Computed values

Within rev-vdW-DF2, chd adsorbed on Ru(0001) precovered with 1.3 PhEt per nm² (1.59 nm² cell, PhEt: ethylbenzene, chd: 1,3-cyclohexadiene) (remark: this method missed its lab check on clean surfaces; the clean surface's cell may differ in width) is found to have a change in adsorption energy relative to the clean surface (positive = weaker binding) of 0.45 eV.

HCOOH adsorbed on the Ir(111) surface with 1.9 preadsorbed EtCp ligands per nm² (lateral cell area: 1.61 nm²) was studied in optB88-vdW//rev-vdW-DF2 (remark: the same calculation in rev-vdW-DF2 missed its lab check on clean surfaces; the clean surface's cell may differ in width; it binds differently on the clean surface), where its change in adsorption energy relative to the clean surface (positive = weaker binding) equals 0.05 eV.

Within optB88-vdW//rev-vdW-DF2, MoCp(CO)2(NO) adsorbed on Mo(110) precovered with 9.1 CO per nm² (1.75 nm² cell) (remark: the same calculation in rev-vdW-DF2 missed its lab check on clean surfaces; an adsorbed state may be short-lived; it may split as it lands) is found to have a change in adsorption energy relative to the clean surface (positive = weaker binding) of 1.01 eV.

Rh(C2H4)2(acac) adsorbed on Rh(111) precovered with 5.7 NH per nm² (1.57 nm² cell, acac: acetylacetonate) was studied in rev-vdW-DF2 (remark: this method missed its lab check on clean surfaces; it may split as it lands; it binds differently on the clean surface), where its change in adsorption energy relative to the clean surface (positive = weaker binding) equals 1.30 eV.

Within optB88-vdW//rev-vdW-DF2, SiH3SiH2 adsorbed on Si-terminated Mo3Si(110) precovered with 17.7 F per nm² (1.35 nm² cell) (remark: the same calculation in rev-vdW-DF2 missed its lab check on clean surfaces; the surface itself rearranges; the layer rearranges into a higher form than its reference, and a lower one may exist; an adsorbed state may be short-lived; an adsorbate has partly split) is found to have a change in adsorption energy relative to the clean surface (positive = weaker binding) of 2.71 eV.